Computed values

DFT-r2SCAN predicts that hexagonal HfZrAsP [P6_3mc] has a cell volume per atom of 19.1 Å³ per atom.
DFT-r2SCAN predicts that Mg14CuGa [P-6m2] has a cell volume per atom of 20.9 Å³ per atom.